{"formula": "cubic PbTiO3", "xc": "G0W0@r2SCAN (with r2SCAN's spin-orbit coupling added)", "smallest vertical gap minus band gap by single-shot GW including spin-orbit effects [eV]": 0.02}